First-principles data

Within PBEsol on HSE06 geometries, Cu on Ti's site in anatase TiO2 (space group I41/amd) (charge +1, spin 2, about Cs symmetry) (remark: a lower, rearranged state exists) is found to have a spin population summed over all Cu atoms of 0.94 electrons, a spin population summed over all O atoms of 3.09 electrons and a spin population summed over all Ti atoms of -0.03 electrons.